Computed values

formula  case  functional  remark  segregation energy from a substitutional site in bulk W (negative if bound) [eV]
P at the Σ7 (321)[-111] symmetric tilt grain boundary in bcc W  most stable interstitial site, one solute atom per 0.94 nm²  r2SCAN  this method missed its lab check  -2.62